DFT results

Compound & Symmetry & Case & Theory & Remark & Result \\
\hline
ZrN & Fm-3m & free-standing 0.78 nm diameter [100] nanowire, 18 atoms per repeat, as Zr9N9, 300 K, current along the wire & r2SCAN & not checked against measurements & ballistic conductance G$_b$ 5.49 G₀; G$_{ballistic}$/A 0.901 ×10¹⁵ S/m²; area-normalized ballistic conductance relative to bulk 0.858; relative conductivity σ/σ$_{bulk}$ (constant-τ approximation, same τ for both) 0.726 \\
nickel monosilicide & Pnma & unsupported nanowire of diameter 0.74 nm with its axis along [001], made, longitudinal transport at 300 K, one 20-atom Ni$_{10}$Si$_{10}$ unit per period & RPBE on rescaled r2SCAN geometries & not checked against measurements; partly reconstructed from the ideal cut; very sensitive to the Fermi level & ballistic conductance G$_b$ 3.19 G₀; G$_{ballistic}$/A 0.562 ×10¹⁵ S/m²; area-normalized ballistic conductance relative to bulk 1.15; relative conductivity σ/σ$_{bulk}$ (constant-τ approximation, same τ for both) 0.540 \\
copper & Fm-3m & unsupported nanowire of diameter 0.57 nm with its axis along [111], made, periodic cell of 14 atoms, current parallel to the wire, at 300 K & RPBE on rescaled r2SCAN geometries & not checked against measurements; very sensitive to the Fermi level & ballistic-limit conductance (chemical potential shift Δμ = -0.2 eV) 3.63 G₀; ballistic-limit conductance (chemical potential shift Δμ = -0.1 eV) 3.18 G₀; ballistic-limit conductance (chemical potential shift Δμ = +0.1 eV) 2.07 G₀; ballistic-limit conductance (chemical potential shift Δμ = +0.2 eV) 3.37 G₀ \\
rhodium silicide & P2$_1$3 & unsupported nanowire of diameter 0.86 nm with its axis along [110], made, longitudinal transport at 300 K, one 30-atom Rh$_{15}$Si$_{15}$ unit per period & RPBE on rescaled r2SCAN geometries & not checked against measurements; functionals differ widely on its moments; the k-mesh may miscount a channel & ballistic-limit conductance (chemical potential shift Δμ = -0.2 eV) 1.62 G₀; ballistic-limit conductance (chemical potential shift Δμ = -0.1 eV) 0.945 G₀; ballistic-limit conductance (chemical potential shift Δμ = +0.1 eV) 0.783 G₀; ballistic-limit conductance (chemical potential shift Δμ = +0.2 eV) 1.49 G₀ \\
ruthenium aluminide & Pm-3m & unsupported nanowire of diameter 0.82 nm with its axis along [100], made, longitudinal transport at 300 K, one 12-atom Al$_6$Ru$_6$ unit per period & r2SCAN & not checked against measurements; magnetic here, unlike the bulk, perhaps spuriously; functionals differ widely on its moments & ballistic-limit conductance (chemical potential shift Δμ = -0.2 eV) 8.90 G₀; ballistic-limit conductance (chemical potential shift Δμ = -0.1 eV) 7.85 G₀; ballistic-limit conductance (chemical potential shift Δμ = +0.1 eV) 6.57 G₀; ballistic-limit conductance (chemical potential shift Δμ = +0.2 eV) 7.79 G₀ \\
IrAl & Pm-3m & unsupported nanowire of diameter 0.96 nm with its axis along [100], made, longitudinal transport at 300 K, one 16-atom Al$_8$Ir$_8$ unit per period & PBEsol + non-self-consistent spin-orbit coupling on rescaled r2SCAN geometries & not checked against measurements & ballistic conductance G$_b$ 7.02 G₀; G$_{ballistic}$/A 0.760 ×10¹⁵ S/m²; area-normalized ballistic conductance relative to bulk 2.33; relative conductivity σ/σ$_{bulk}$ (constant-τ approximation, same τ for both) 1.76 \\
titanium disilicide & Fddd & unsupported nanowire of diameter 0.58 nm with its axis along [100], made, a shortest and c longest, Ti$_3$Si$_6$ per period, 9 atoms in total, 300 K, current parallel to the wire & PBEsol on rescaled r2SCAN geometries & not checked against measurements; partly reconstructed from the ideal cut; gapped, so only thermal carriers conduct and the value is very unsure & ballistic conductance G$_b$ 0.371 G₀; G$_{ballistic}$/A 0.110 ×10¹⁵ S/m²; area-normalized ballistic conductance relative to bulk 0.164; relative conductivity σ/σ$_{bulk}$ (constant-τ approximation, same τ for both) 0.0390; majority-spin fraction of the ballistic conductance 48 % \\
tungsten & Im-3m & unsupported nanowire of diameter 0.76 nm with its axis along [100], made, periodic cell of 9 atoms, current parallel to the wire, at 300 K & RPBE on rescaled r2SCAN geometries & not checked against measurements & ballistic conductance G$_b$ 12.8 G₀; G$_{ballistic}$/A 2.15 ×10¹⁵ S/m²; area-normalized ballistic conductance relative to bulk 2.38; relative conductivity σ/σ$_{bulk}$ (constant-τ approximation, same τ for both) 1.85 \\
tungsten carbide & P-6m2 & unsupported nanowire of diameter 0.46 nm with its axis along [10-10], made, longitudinal transport at 300 K, one 8-atom W$_4$C$_4$ unit per period & PBEsol on rescaled r2SCAN geometries & not checked against measurements; partly reconstructed from the ideal cut & ballistic-limit conductance (chemical potential shift Δμ = -0.2 eV) 0.725 G₀; ballistic-limit conductance (chemical potential shift Δμ = -0.1 eV) 0.0231 G₀; ballistic-limit conductance (chemical potential shift Δμ = +0.1 eV) 0.0311 G₀; ballistic-limit conductance (chemical potential shift Δμ = +0.2 eV) 0.606 G₀ \\
titanium trialuminide & I4/mmm & unsupported nanowire of diameter 0.79 nm with its axis along [100], made, D022 structure, 12 atoms per repeat, as Al9Ti3, 300 K, current along the wire & r2SCAN & not checked against measurements; magnetic here, unlike the bulk, perhaps spuriously & ballistic-limit conductance (chemical potential shift Δμ = -0.2 eV) 2.04 G₀; ballistic-limit conductance (chemical potential shift Δμ = -0.1 eV) 1.57 G₀; ballistic-limit conductance (chemical potential shift Δμ = +0.1 eV) 1.46 G₀; ballistic-limit conductance (chemical potential shift Δμ = +0.2 eV) 1.89 G₀ \\
molybdenum & Im-3m & unsupported nanowire of diameter 1.69 nm with its axis along [100], made, periodic cell of 45 atoms, current parallel to the wire, at 300 K & r2SCAN & not checked against measurements & ballistic conductance G$_b$ 30.9 G₀; G$_{ballistic}$/A 1.07 ×10¹⁵ S/m²; area-normalized ballistic conductance relative to bulk 0.867; relative conductivity σ/σ$_{bulk}$ (constant-τ approximation, same τ for both) 0.487 \\
gold & Fm-3m & unsupported nanowire of diameter 0.99 nm with its axis along [111], made, periodic cell of 31 atoms, current parallel to the wire, at 300 K & r2SCAN & not checked against measurements & ballistic-limit conductance (chemical potential shift Δμ = -0.2 eV) 3.85 G₀; ballistic-limit conductance (chemical potential shift Δμ = -0.1 eV) 6.99 G₀; ballistic-limit conductance (chemical potential shift Δμ = +0.1 eV) 6.69 G₀; ballistic-limit conductance (chemical potential shift Δμ = +0.2 eV) 6.00 G₀ \\
metallic rhodium & Fm-3m & unsupported nanowire of diameter 1.06 nm with its axis along [111], made, periodic cell of 42 atoms, current parallel to the wire, at 300 K & RPBE on rescaled r2SCAN geometries & not checked against measurements; functionals differ widely on its moments; the k-mesh may miscount a channel & ballistic-limit conductance (chemical potential shift Δμ = -0.2 eV) 7.43 G₀; ballistic-limit conductance (chemical potential shift Δμ = -0.1 eV) 6.49 G₀; ballistic-limit conductance (chemical potential shift Δμ = +0.1 eV) 5.03 G₀; ballistic-limit conductance (chemical potential shift Δμ = +0.2 eV) 5.17 G₀ \\
tungsten disilicide & I4/mmm & unsupported nanowire of diameter 0.63 nm with its axis along [001], made, longitudinal transport at 300 K, one 18-atom W$_6$Si$_{12}$ unit per period & PBEsol + non-self-consistent spin-orbit coupling on rescaled r2SCAN geometries & not checked against measurements & ballistic-limit conductance (chemical potential shift Δμ = -0.2 eV) 2.71 G₀; ballistic-limit conductance (chemical potential shift Δμ = -0.1 eV) 2.66 G₀; ballistic-limit conductance (chemical potential shift Δμ = +0.1 eV) 1.80 G₀; ballistic-limit conductance (chemical potential shift Δμ = +0.2 eV) 1.99 G₀ \\
osmium & P6$_3$/mmc & unsupported nanowire of diameter 1.23 nm with its axis along [2-1-10], made, periodic cell of 23 atoms, current parallel to the wire, at 300 K & r2SCAN & not checked against measurements; magnetic here, unlike the bulk, perhaps spuriously; functionals differ widely on its moments; its moments gain little, and may vanish with more k-points & ballistic-limit conductance (chemical potential shift Δμ = -0.2 eV) 21.5 G₀; ballistic-limit conductance (chemical potential shift Δμ = -0.1 eV) 21.1 G₀; ballistic-limit conductance (chemical potential shift Δμ = +0.1 eV) 19.8 G₀; ballistic-limit conductance (chemical potential shift Δμ = +0.2 eV) 20.2 G₀ \\
tantalum mononitride & P-6m2 & unsupported nanowire of diameter 0.73 nm with its axis along [10-10], made, longitudinal transport at 300 K, one 20-atom Ta$_{10}$N$_{10}$ unit per period & PBEsol on rescaled r2SCAN geometries & not checked against measurements & ballistic-limit conductance (chemical potential shift Δμ = -0.2 eV) 1.40 G₀; ballistic-limit conductance (chemical potential shift Δμ = -0.1 eV) 1.36 G₀; ballistic-limit conductance (chemical potential shift Δμ = +0.1 eV) 0.988 G₀; ballistic-limit conductance (chemical potential shift Δμ = +0.2 eV) 0.992 G₀ \\
dinickel silicide & Pnma & unsupported nanowire of diameter 0.57 nm with its axis along [010], made, longitudinal transport at 300 K, one 9-atom Ni$_6$Si$_3$ unit per period & RPBE on rescaled r2SCAN geometries & not checked against measurements & ballistic conductance G$_b$ 2.29 G₀; G$_{ballistic}$/A 0.658 ×10¹⁵ S/m²; area-normalized ballistic conductance relative to bulk 1.02; relative conductivity σ/σ$_{bulk}$ (constant-τ approximation, same τ for both) 0.585 \\
niobium metal & Im-3m & unsupported nanowire of diameter 0.57 nm with its axis along [111], made, periodic cell of 4 atoms, current parallel to the wire, at 300 K & PBEsol on rescaled r2SCAN geometries & not checked against measurements & ballistic conductance G$_b$ 4.67 G₀; G$_{ballistic}$/A 1.45 ×10¹⁵ S/m²; area-normalized ballistic conductance relative to bulk 0.757; relative conductivity σ/σ$_{bulk}$ (constant-τ approximation, same τ for both) 0.503; majority-spin fraction of the ballistic conductance 54 % \\
aluminum & Fm-3m & unsupported nanowire of diameter 2.35 nm with its axis along [100], made, periodic cell of 109 atoms, current parallel to the wire, at 300 K & r2SCAN & not checked against measurements; the k-mesh may miscount a channel & ballistic-limit conductance (chemical potential shift Δμ = -0.2 eV) 62.6 G₀; ballistic-limit conductance (chemical potential shift Δμ = -0.1 eV) 59.0 G₀; ballistic-limit conductance (chemical potential shift Δμ = +0.1 eV) 61.0 G₀; ballistic-limit conductance (chemical potential shift Δμ = +0.2 eV) 57.0 G₀ \\
copper dialuminide & I4/mcm & unsupported nanowire of diameter 1.35 nm with its axis along [001], made, longitudinal transport at 300 K, one 48-atom Al$_{32}$Cu$_{16}$ unit per period & PBEsol on rescaled r2SCAN geometries & not checked against measurements; partly reconstructed from the ideal cut & ballistic-limit conductance (chemical potential shift Δμ = -0.2 eV) 6.80 G₀; ballistic-limit conductance (chemical potential shift Δμ = -0.1 eV) 8.02 G₀; ballistic-limit conductance (chemical potential shift Δμ = +0.1 eV) 8.06 G₀; ballistic-limit conductance (chemical potential shift Δμ = +0.2 eV) 7.29 G₀ \\
cobalt aluminide & Pm-3m & unsupported nanowire of diameter 1.31 nm with its axis along [110], made, longitudinal transport at 300 K, one 48-atom Al$_{24}$Co$_{24}$ unit per period & PBEsol & not checked against measurements; the k-mesh may miscount a channel & ballistic-limit conductance (chemical potential shift Δμ = -0.2 eV) 7.83 G₀; ballistic-limit conductance (chemical potential shift Δμ = -0.1 eV) 6.23 G₀; ballistic-limit conductance (chemical potential shift Δμ = +0.1 eV) 8.43 G₀; ballistic-limit conductance (chemical potential shift Δμ = +0.2 eV) 8.22 G₀ \\
ruthenium metal & P6$_3$/mmc & unsupported nanowire of diameter 0.99 nm with its axis along [0001], made, periodic cell of 24 atoms, current parallel to the wire, at 300 K & r2SCAN & not checked against measurements; magnetic here, unlike the bulk, perhaps spuriously; functionals differ widely on its moments & ballistic-limit conductance (chemical potential shift Δμ = -0.2 eV) 7.90 G₀; ballistic-limit conductance (chemical potential shift Δμ = -0.1 eV) 7.61 G₀; ballistic-limit conductance (chemical potential shift Δμ = +0.1 eV) 6.48 G₀; ballistic-limit conductance (chemical potential shift Δμ = +0.2 eV) 8.54 G₀ \\
cobalt & P6$_3$/mmc & unsupported nanowire of diameter 0.45 nm with its axis along [0001], made, periodic cell of 6 atoms, current parallel to the wire, at 300 K & r2SCAN on rescaled PBEsol geometries & not checked against measurements; a lower magnetic state may have been missed & ballistic-limit conductance (chemical potential shift Δμ = -0.2 eV) 3.22 G₀; ballistic-limit conductance (chemical potential shift Δμ = -0.1 eV) 3.00 G₀; ballistic-limit conductance (chemical potential shift Δμ = +0.1 eV) 3.74 G₀; ballistic-limit conductance (chemical potential shift Δμ = +0.2 eV) 5.05 G₀ \\
molybdenum disilicide & I4/mmm & unsupported nanowire of diameter 1.06 nm with its axis along [100], made, longitudinal transport at 300 K, one 21-atom Mo$_7$Si$_{14}$ unit per period & r2SCAN & not checked against measurements; magnetic here, unlike the bulk, perhaps spuriously; functionals differ widely on its moments; its moments gain little, and may vanish with more k-points & ballistic conductance G$_b$ 4.23 G₀; G$_{ballistic}$/A 0.374 ×10¹⁵ S/m²; area-normalized ballistic conductance relative to bulk 3.45; relative conductivity σ/σ$_{bulk}$ (constant-τ approximation, same τ for both) 2.29; majority-spin fraction of the ballistic conductance 52 % \\
PtAl & P2$_1$3 & unsupported nanowire of diameter 0.95 nm with its axis along [100], made, longitudinal transport at 300 K, one 24-atom Al$_{12}$Pt$_{12}$ unit per period & PBEsol on rescaled r2SCAN geometries & not checked against measurements; very sensitive to the Fermi level & ballistic-limit conductance (chemical potential shift Δμ = -0.2 eV) 3.49 G₀; ballistic-limit conductance (chemical potential shift Δμ = -0.1 eV) 1.85 G₀; ballistic-limit conductance (chemical potential shift Δμ = +0.1 eV) 4.88 G₀; ballistic-limit conductance (chemical potential shift Δμ = +0.2 eV) 3.02 G₀ \\
scandium trialuminide & Pm-3m & unsupported nanowire of diameter 0.46 nm with its axis along [111], made, longitudinal transport at 300 K, one 7-atom Al$_5$Sc$_2$ unit per period & PBEsol on rescaled r2SCAN geometries & not checked against measurements; partly reconstructed from the ideal cut; its moments gain little, and may vanish with more k-points & ballistic conductance G$_b$ 1.40 G₀; G$_{ballistic}$/A 0.646 ×10¹⁵ S/m²; area-normalized ballistic conductance relative to bulk 1.17; relative conductivity σ/σ$_{bulk}$ (constant-τ approximation, same τ for both) 0.510 \\
molybdenum phosphide & P-6m2 & unsupported nanowire of diameter 0.48 nm with its axis along [2-1-10], made, longitudinal transport at 300 K, one 4-atom Mo$_2$P$_2$ unit per period & r2SCAN & not checked against measurements; another spin state competes & ballistic conductance G$_b$ 2.01 G₀; G$_{ballistic}$/A 0.875 ×10¹⁵ S/m²; area-normalized ballistic conductance relative to bulk 1.46; relative conductivity σ/σ$_{bulk}$ (constant-τ approximation, same τ for both) 0.732 \\
RuSi & Pm-3m & free-standing 0.48 nm diameter [110] nanowire, 6 atoms per repeat, as Ru3Si3, 300 K, current along the wire & PBEsol on rescaled r2SCAN geometries & not checked against measurements; gapped, so only thermal carriers conduct and the value is very unsure & ballistic conductance G$_b$ 0.313 G₀; G$_{ballistic}$/A 0.135 ×10¹⁵ S/m²; area-normalized ballistic conductance relative to bulk 0.299; relative conductivity σ/σ$_{bulk}$ (constant-τ approximation, same τ for both) 0.0538 \\
tantalum metal & Im-3m & unsupported nanowire of diameter 1.24 nm with its axis along [111], made, periodic cell of 19 atoms, current parallel to the wire, at 300 K & PBEsol + non-self-consistent spin-orbit coupling on rescaled r2SCAN geometries & not checked against measurements; functionals differ widely on its moments & ballistic-limit conductance (chemical potential shift Δμ = -0.2 eV) 12.2 G₀; ballistic-limit conductance (chemical potential shift Δμ = -0.1 eV) 14.2 G₀; ballistic-limit conductance (chemical potential shift Δμ = +0.1 eV) 12.8 G₀; ballistic-limit conductance (chemical potential shift Δμ = +0.2 eV) 12.6 G₀ \\
niobium disilicide & P6$_2$22 & unsupported nanowire of diameter 0.65 nm with its axis along [0001], made, longitudinal transport at 300 K, one 15-atom Nb$_5$Si$_{10}$ unit per period & PBEsol on rescaled r2SCAN geometries & not checked against measurements; partly reconstructed from the ideal cut & ballistic conductance G$_b$ 2.87 G₀; G$_{ballistic}$/A 0.673 ×10¹⁵ S/m²; area-normalized ballistic conductance relative to bulk 1.91; relative conductivity σ/σ$_{bulk}$ (constant-τ approximation, same τ for both) 1.51 \\
TiN & Fm-3m & free-standing 0.57 nm diameter [110] nanowire, 8 atoms per repeat, as Ti4N4, 300 K, current along the wire & RPBE on rescaled r2SCAN geometries & not checked against measurements; gapped, so only thermal carriers conduct and the value is very unsure & ballistic conductance G$_b$ 0.944 G₀; G$_{ballistic}$/A 0.283 ×10¹⁵ S/m²; area-normalized ballistic conductance relative to bulk 0.230; relative conductivity σ/σ$_{bulk}$ (constant-τ approximation, same τ for both) 0.0637; fraction of the ballistic conductance carried by the more conductive spin channel 50 % \\
rhodium aluminide & Pm-3m & unsupported nanowire of diameter 0.48 nm with its axis along [100], made, longitudinal transport at 300 K, one 4-atom Al$_2$Rh$_2$ unit per period & PBEsol on rescaled r2SCAN geometries & not checked against measurements & ballistic-limit conductance (chemical potential shift Δμ = -0.2 eV) 2.00 G₀; ballistic-limit conductance (chemical potential shift Δμ = -0.1 eV) 2.00 G₀; ballistic-limit conductance (chemical potential shift Δμ = +0.1 eV) 2.44 G₀; ballistic-limit conductance (chemical potential shift Δμ = +0.2 eV) 2.12 G₀ \\